Computed values

At the r²SCAN level, TiTa2W2Mo4 (C2/m) shows a computed energy band gap of 0.0 eV.
According to HSE06, CuS (F-43m) has a computed energy band gap of 0.0 eV.
At the vdW-DF2 level, Mg₄NiO₅(100) (C2/m) (t_film = 8.6 Å) shows a computed energy band gap of 0.0 eV.
According to PBEsol, BaCoLa₂(11-20) (P-3m1) (t_film = 4.1 Å) has a computed energy band gap of 0.0 eV.